DFT results

Crystal  Symmetry  Case  Functional  Remark  Result
one Al adatom on free-standing monolayer h-BN with a four-atom hole (one N and its three neighbours) whose 6 rim atoms are replaced by O  -  -  RPBE on r2SCAN+rVV10 geometries  the same calculation in r2SCAN+rVV10 missed its lab check  binding energy (at its deepest site, against the free atom, positive if bound) 0.01 eV; energy relative to the free atom (at the transition state for passing through) 0.83 eV; energy relative to an adatom on the pristine sheet (at its deepest site) -0.05 eV; energy relative to an adatom on the pristine sheet (at the transition state for passing through) 0.78 eV
amorphous SiO2 surface with a Si-CH3 density of 4.1 nm⁻²  -  reaction HfCl4 → HfCl3* + Cl*, 1.45 nm² supercell, gas pressure 10 Pa  transition-state theory on ωB97M-V//r2SCAN+rVV10  r2SCAN+rVV10 missed its lab check on sticking probabilities; an unconfirmed saddle; may include the release of crowding strain; one patch of a glass that a learned potential made; the slab may have a lower form; with estimated vibrations  log10 of the rate constant of the reaction from the adsorbed state in s⁻¹ (250 °C) -6.2
Au  -  Ge–vacancy pair moving on the Au sublattice, path: the lowest for long-range travel  PBEsol  -  migration barrier 0.52 eV
lone Pd adatom on a single pseudomorphic Pd layer supported on Mo(110)  -  -  RPBE  not checked against measurements; the added element's arrangement is assumed  hopping diffusion barrier in the easiest direction 0.264 eV
Σ5 (001) twist grain boundary in fcc Ir  -  -  PBEsol  the same calculation in r2SCAN missed its lab check  grain boundary energy 1.477 J/m²
BaAl2  Fd-3m  r2SCAN structure  r2SCAN + Boltzmann transport with a constant mean free path  not checked against measurements  transverse orbital magnetoresistance Δρ/ρ (averaged over three axes, with field times mean free path at 100 T nm) 1.3 %; transverse orbital magnetoresistance Δρ/ρ (averaged over three axes, with field times mean free path at 1000 T nm) 41 %; longitudinal orbital magnetoresistance Δρ/ρ (averaged over three axes, with field times mean free path at 100 T nm) 0.47 %; longitudinal orbital magnetoresistance Δρ/ρ (averaged over three axes, with field times mean free path at 1000 T nm) 7.6 %
gas-phase dissociation Htriaz⁺ (rearranged) → (CH3)2CHNN⁺ (as loosely held pieces) + NHiPr  -  parent molecule: 1,3-diisopropyltriazene  ωB97M-V//ωB97X-D3(BJ)  not checked against measurements; the ion is at best metastable  dissociation energy at 0 K 0.88 eV
FeB-type TiB  -  (001)-oriented single crystal, current direction [010], completely diffuse boundary scattering at the surfaces  r2SCAN + a Boltzmann size-effect model  not checked against measurements; its bulk resistivity comes from a calculation that missed its lab check  thin-film resistivity at 295 K (5 nm thick) 13.6 μΩ cm; thin-film resistivity at 295 K (10 nm thick) 11.5 μΩ cm; thin-film resistivity at 295 K (20 nm thick) 10.4 μΩ cm
pair of neutral Si and Au atoms in vacuum  -  lowest-energy state found, with respect to the isolated atoms  scalar-relativistic Hartree-Fock  not checked against measurements  interaction energy (1.2 Å apart) 50.63 eV; interaction energy (1.3 Å apart) 32.08 eV; interaction energy (1.4 Å apart) 20.25 eV; interaction energy (1.5 Å apart) 12.45 eV; interaction energy (1.6 Å apart) 7.363 eV; interaction energy (1.8 Å apart) 1.898 eV
the gas-phase dissociation W(CO)5(N2)⁺ → W(CO)4(N2) + CO⁺  -  -  ωB97M-V//ωB97X-D3(BJ)  not checked against measurements; far from the other functionals  dissociation energy at 0 K 8.25 eV
gas-phase reaction AsCl → As + Cl  -  -  CCSD(T)//PBE0-D3(BJ)  -  bond dissociation enthalpy at 298 K 287.4 kJ/mol
AlCl3 adsorbed on AlN(0001), with three F for every four top Al atoms  -  coverage 1.00 per nm², reacted: split into AlCl2 (on Al and F) and Cl (on Al), 1 Al-Cl bond opened  r2SCAN+rVV10  not checked against measurements; the slab has an unscreened polarization field; counts from the monomer, though the vapour can be largely dimers; other products may be lower  reactive adsorption energy from the gas (negative if exothermic) -3.96 eV
baddeleyite-type HfO2  -  substitutional In impurity at the Hf site neighboring a substitutional F impurity at the O site, charge 0, on the O site with 3 Hf at 2.04 to 2.14 Å, atom: In with 6 O at 2.10 to 2.33 Å and 1 F at 2.37 Å, part of the defect  r2SCAN ΔSCF  such values missed their lab check, which had only other elements  core-level In 3d binding-energy shift (relative to In on Hf's site at charge -1) 0.45 eV; initial-state part of the In 3d shift (relative to In on Hf's site at charge -1) 0.43 eV; final-state (screening) part of the In 3d shift (relative to In on Hf's site at charge -1) 0.02 eV
pristine MgO (100) facet  -  C atom (bonded to 3 H and C; one of 2 alike) of intact adsorbed ZnEt2, surface coverage 0.71 nm⁻²  r2SCAN on r2SCAN+rVV10 geometries  -  Bader charge of C (ground state) 0.04 e; Bader charge of C (with the core hole, counting its charge) -1.07 e; adsorbate's gain of Bader electrons with the core hole (which overstates the charge transfer) 0.11
TiN(100) (clean surface)  -  reaction [C5H7O2]* + MoCl5 → Cl* + [C5H7O2]MoCl4* at a full inhibitor layer of acetylacetone (enol) (bound by Hacac → C5H7O2* + ½ H2; 3.4 per nm²), 1.78 nm² supercell, gas pressure 10 Pa  transition-state theory on r2SCAN+rVV10  not checked against measurements; each molecule is taken to wait as the bound ion; from a constrained structure, not a true saddle; other bonds change too; the adsorbed precursor is ionized, so this holds only at about one per cell; the product can fall back, so it assumes a further step that takes 1 s; with estimated vibrations  log10 of the net rate per site in s⁻¹, ignoring competing reactions (250 °C) -11.3; log10 of the net rate per site in s⁻¹, ignoring competing reactions (400 °C) -9.0; log10 of the net rate per site in s⁻¹, ignoring competing reactions (550 °C) -7.7
lone gold atom on a free-standing one-layer 1H-WS2 membrane with a top-side S vacancy dimer  -  landing site for approach from below  r2SCAN+rVV10  this method missed its lab check  height above the sheet's mid-plane -3.84 Å
reaction Ti(N(CH3)2)3Cp(g) + 2 SiH4(g) → TiSi2(s) + 3 CH3NCH2(g) + 5/2 C2H4(g) + 3 H2(g)  -  -  optB88-vdW//rev-vdW-DF2  this method missed its lab check, putting depositions too far uphill  electronic reaction energy 4.20 eV; reaction free energy with each gas at 1 bar (200 °C) 0.05 eV; reaction free energy with each gas at 1 bar (300 °C) -0.75 eV; reaction free energy with each gas at 1 bar (400 °C) -1.55 eV
non-crystalline In–Ga–Zn oxide with [In]:[Ga]:[Zn] = 1:4:1  -  O atom (bonded to 3 Ga; 2.95 Å from the defect) at an O vacancy holding one H (charge -1; as H on metal; the missing O was bonded to 3 Ga; nearest metals Ga at 1.8 Å, Ga at 2.0 Å, Ga at 2.3 Å, In at 2.8 Å and Ga at 2.9 Å)  LAK on r2SCAN geometries  such values missed their lab check; a learned potential made the glass; metals trap two of the electrons, and in HSE06 such forms are almost never as stable as charge +1; includes a lasting rearrangement of the glass  quadrupole coupling C_Q of ¹⁷O 5.44 MHz
4H-SiC  P63mc  Ta on Si's site, in its lowest form at each charge  r²SCAN  one charge would lose its carrier to a band; not checked against measurements  transition level above valence band (0/-1) 2.67 eV; pressure coefficient of the transition level's height above the valence band (0/-1) 5 meV/GPa; pressure coefficient of the transition level's depth below the conduction band (0/-1) -3 meV/GPa
amorphous oxide of In and Ga in the atomic ratio 3:1  -  Ga atom (neighbours O at 1.81, 1.82, 1.85 and 1.91 Å; nearest metal In at 3.05 Å; 3.91 Å from the defect) at interstitial H (charge +1; as a hydroxyl; nearest metals In at 2.8 Å, Ga at 2.9 Å, In at 2.9 Å, In at 3.1 Å and In at 3.1 Å)  r²SCAN  such values missed their lab check; a learned potential made the glass; includes a lasting rearrangement of the glass  quadrupole coupling C_Q of ⁷¹Ga 20.2 MHz; field-gradient asymmetry η 0.51
dimerized Si(100)-(2×1) slab with one Si–NH2 and one Si–H bond per dimer (all Si–NH2 on the same side of the row)  -  band of the wag of NH2 bonded to Si (mixed with the Si-N stretch of NH2 bonded to Si; 4 modes per cell) at the reacting site before the step N-H* + MoO2Cl2 → N-MoO2Cl* + HCl, 1.2 nm² per periodic cell  r2SCAN+rVV10  -  harmonic wavenumber of the band's lowest mode 527 cm-1; harmonic wavenumber of the band's highest mode 547 cm-1
clean CaO(100) slab  -  reaction Ca* + HCOOH(g) → Ca(HCOO)* + H* (on O) at a top Ca atom (originally bonded to 5 O), 1.37 nm² slab cell  r2SCAN+rVV10  not checked against measurements  reaction energy of the ligand's uptake -2.32 eV
one F atom replacing one O atom in amorphous In-Ga-Zn oxide (In:Ga:Zn atomic ratio 3:1:1)  -  -  HISS  a learned potential made the glass; not checked against measurements; some sites trap no further electrons; some of its traps are shallow in r2SCAN, and may ionise in a larger cell  standard deviation over sites of the transition level (+1/-1) 0.30 eV
gas-phase ion-pair formation e⁻ + NEtMe2 → NEtMe⁺ (rearranged) + CH3⁻ + e⁻  -  parent molecule: ethyldimethylamine  B2GP-PLYP-D3(BJ)//ωB97X-D3(BJ)  not checked against measurements  thermochemical threshold energy at 0 K 8.37 eV
gas-phase reaction CH3Cl → CH3 + Cl  -  -  ωB97M(2)//PBE0-D3(BJ)  -  reaction enthalpy at 298 K 351.2 kJ/mol
an isolated pair of neutral Ti and Tc atoms  -  lowest electronic state found, relative to the separate atoms  scalar-relativistic Hartree-Fock  not checked against measurements  interaction energy (0.6 Å apart) 919.6 eV; interaction energy (0.7 Å apart) 532.4 eV; interaction energy (0.8 Å apart) 302.9 eV; interaction energy (0.9 Å apart) 176.1 eV; interaction energy (1 Å apart) 105.2 eV; interaction energy (1.1 Å apart) 63.93 eV
adsorbed CoCl on the Si-terminated (111) surface of CoSi2 at a preadsorbed Si coverage of 16.1 atoms nm⁻²  -  slab cell with a surface area of 1.12 nm²  rev-vdW-DF2  -  shortest bond from adsorbate Co to surface Si 2.11 Å; shortest bond from adsorbate Cl to surface Si 2.31 Å; Co-Cl bond length within the adsorbate 2.23 Å
O/Ru2Al3(110), Os2Al3-type substrate, O coverage of 16.1 atoms/nm² after random deposition and anneal  -  ensemble average over 2 supercells, each 155 Å² in surface area  r²SCAN  -  mean Al-O bond length between added atoms and the substrate 1.79 Å; mean Ru-O bond length between added atoms and the substrate 2.14 Å
(100) face of bare copper  -  ordered monolayer of the carboxylic acid C12H24O2 (R-COOH → RCOO* + ½ H2, R = undecyl), surface density 3.94 molecules per nm², 1 in each cell  rev-vdW-DF2  this kind of calculation missed its lab check; such changes were mostly too negative  change in work function on coating -0.86 eV
C-type (bixbyite) Y2O3(111) without adsorbates  -  Cl atom (in ClMoO2; bonded to Mo, and to Y of the surface) of reacted MoO2Cl2 (split into ClMoO2 (on O and Y) and Cl (on Y)), surface coverage 0.52 nm⁻²  r2SCAN+rVV10  other products may be lower  bond length Cl-Mo 2.45 Å; bond length Cl-Y (to the surface) 2.88 Å; height above the adsorbate-free surface's top heavy atom 2.0 Å
*BBB → *B2 + *B on Al3Ti(110) (Al-terminated)  -  -  r2SCAN+rVV10//rev-vdW-DF2  the same calculation in rev-vdW-DF2 missed its lab check; the surface itself rearranges; the saddle has no imaginary mode on a rigid slab  activation barrier from the adsorbed reactant 1.38 eV
orthorhombic (oIII, Pca2_1) HfO2 with 3.12% of its oxygen sites left vacant without charge compensation  -  (111) film at -2% biaxial strain, Hf32O62 cell, lowest unconstrained path found for polarization reversal in 32 formula units  PBEsol  not checked against measurements; a path that begins at a vacancy wasn't tried  switching barrier 26.3 meV per formula unit